First-principles data

DFT-PBEsol run on Zr3Cd, (111) film, about 8 Å thick, with Al for the outermost Cd finished: D(E) averaged from about 0.2 eV below to about 0.2 eV above EF = 1.742 states/eV per atom
DFT-r2SCAN run on PbSrHf2O6 (P4/mmm) finished: mean atomic volume = 13.9 Å³/atom